Simulation summary

Ag8Al intermetallic (I4/mmm) was studied in DFT-PBEsol, where its density of states within about 0.4 eV of the Fermi energy equals 0.282 states/eV per atom.
Ti4Nb3N7 (C2/m) was studied in vdW-DF-cx, where its density of states within about 0.4 eV of the Fermi energy equals 0.391 states/eV per atom.
Sn-site Cd (Cd(Sn)) (10-fold site) in Pt2Sn3 intermetallic (P63/mmc) (dopant: Cd, 4.17%) was studied in r²SCAN+SOC, where its density of states within about 0.4 eV of the Fermi energy equals 0.311 states/eV per atom.
Mg2YGa4 (C2/c) was studied in DFT-HSE06, where its density of states within about 0.4 eV of the Fermi energy equals 0.349 states/eV per atom.
Within DFT (LDA), Y5AgZn2 intermetallic (Fmmm) is found to have a density of states within about 0.4 eV of the Fermi energy of 1.203 states/eV per atom.
Within SG4, neutral Cr on the vanadium site (Cr(V)) in VCr3 intermetallic (P4/mmm) (32-atom simulation cell) is found to have a density of states within about 0.4 eV of the Fermi energy of 0.628 states/eV per atom.
Within DFT-PBEsol, Co3NiAl3 intermetallic (R3m) is found to have a density of states within about 0.4 eV of the Fermi energy of 1.009 states/eV per atom, a spin polarization near E_F of -37.53 % and a maximum site-projected spin moment of 1.292 μ_B.
Within DFT-PBEsol, Au-site Ga (Ga(Au)) (site 3 of 3) in Pd2Au5Zn intermetallic (Pbam) (1 out of 20) is found to have a density of states within about 0.4 eV of the Fermi energy of 0.259 states/eV per atom.